Calculated properties

DFT-PBEsol gives rhombohedral GaBiF6 [R-3] (remark: without LO-TO splitting) a highest optical phonon frequency at Γ of 573 cm⁻¹. PET-MAD-S 1.6 (machine-learned potential) gives orthorhombic Ga12Ru3Fe [Amm2] (under biaxial strain of +3.6% in the (001) plane, other dimensions fixed) an E_strain of 31.44 meV atom⁻¹ and a mean in-plane stress σ∥ (positive = tensile) of 7.628 GPa.